| Crystal | Space group | System | Theory | Remark | ω_max(Γ) [cm^-1] |
|---|---|---|---|---|---|
| Ta3Mn3Ir3Al2Tl | Imm2, #44 | (001) plane strained biaxially by -0.75% | PET-OMat-S (machine-learned potential) | without LO-TO splitting | 321 |
| MgZr2Zn intermetallic | P4/mmm, #123 | - | PET-MAD-S 1.6 (machine-learned potential) | without LO-TO splitting | 299 |
| Hg4S3Se | I4/mmm | on the lattice of Cd4S3Se | DFT (PBEsol) | without LO-TO splitting | 253 |
| B2 CoFe | Pm-3m, #221 | (110) plane strained biaxially by +2.4% | MEAM (force field) | without LO-TO splitting | 293 |
| TiAu4 | I4/m | - | PET-OMat-S (machine-learned potential) | without LO-TO splitting | 188 |
| beryllium zinc cadmium sulfide (Be2ZnCdS4) | Pc, #7 | cell parameters taken from Be2ZnCdSe4 | SevenNet-0 (machine-learned potential) | without LO-TO splitting | 479 |
| titanium gallium germanide (Ti4GaGe) | P-6m2, #187 | cell parameters taken from Ti4GaSn | PET-MAD-S 1.6 (machine-learned potential) | without LO-TO splitting | 265 |
| AuRh intermetallic | P-6m2, #187 | cell parameters taken from IrRh | MACE-MPA-0 (machine-learned potential) | without LO-TO splitting | 269 |
| TaRhSn intermetallic | F-43m, #216 | - | r2SCAN meta-GGA | without LO-TO splitting | 223 |
| Ag3Zn2Al intermetallic | Cmmm, #65 | - | HSE06 hybrid DFT | without LO-TO splitting | 231 |
| yuanjiangite (AuSn) | - | uniaxial ε_[11-20] = +1%, ε⊥ = 0 | DFT (PBEsol) | without LO-TO splitting | 161 |
| MgCuZn2 intermetallic | I4/mmm, #139 | - | PET-MAD-S 1.6 (machine-learned potential) | without LO-TO splitting | 302 |
| PbBrI | C2/m, #12 | - | r2SCAN+rVV10 | without LO-TO splitting | 122 |
| TaIr2Cu intermetallic | I4/mmm, #139 | (001) plane strained biaxially by -0.8% | r2SCAN meta-GGA | without LO-TO splitting | 204 |
| calcium lead sulfide (Ca3PbS4) | P4/mmm, #123 | - | r2SCAN meta-GGA | without LO-TO splitting | 282 |
| TiCuZnCd intermetallic | Pmmm, #47 | cell parameters taken from TiCuZnAl | PET-OMAD-S (machine-learned potential) | without LO-TO splitting | 302 |
| MgTiCuZn | F-43m | - | PET-OMat-S (machine-learned potential) | without LO-TO splitting | 279 |
| cesium sodium selenide (CsNaSe) | P4/nmm, #129 | cell parameters taken from RbNaSe | r2SCAN meta-GGA | without LO-TO splitting | 208 |
| Hf5Pd | P4/mmm | - | DFT (PBEsol) | without LO-TO splitting | 145 |
| LuCuSn intermetallic | P6_3mc, #186 | - | PET-MAD-S 1.6 (machine-learned potential) | without LO-TO splitting | 183 |
| gold copper gallium oxide (AuCuGa2O4) | P-6m2, #187 | 16 GPa | DFT (PBEsol) | without LO-TO splitting | 803 |
| sodium lanthanum silver iodide (Na2LaAgI6) | P-3m1, #164 | - | HSE06 hybrid DFT | without LO-TO splitting | 157 |
| Nb3W2Mo2 intermetallic | R-3m, #166 | - | DFT (PBEsol) | without LO-TO splitting | 256 |
| Ga2SbB2P5 | Cm, #8 | cell parameters taken from Ga2AlB2P5 | r2SCAN meta-GGA | without LO-TO splitting | 722 |